Q: What does r²SCAN+rVV10 give for a vanadium-on-B substitution in h-BN?
A: The nearest-neighbour V–N distance, charge state +2 is 1.74 angstrom, the displacement of V from the lattice site in charge state +2 is 0.90 angstrom, the nearest-neighbour V–N distance, charge state +1 is 1.79 angstrom, the displacement of V from the lattice site in charge state +1 is 1.03 angstrom, the nearest-neighbour V–N distance, charge state 0 is 1.86 angstrom and the displacement of V from the lattice site in charge state 0 is 1.17 angstrom.

Task: estimate the r2SCAN result for a vanadium-on-Al substitution in Al$_{7}$BN$_{8}$ in Cm, monoclinic (ordered compound, not a random alloy, Wyckoff site 4b, 4 × N at d$_{avg}$ = 1.90 Å).
Answer: nearest-neighbour V–N distance, charge state -1 2.04 angstrom, displacement of V from the lattice site in charge state -1 0.24 angstrom, nearest-neighbour V–N distance, charge state -2 2.04 angstrom and displacement of V from the lattice site in charge state -2 0.30 angstrom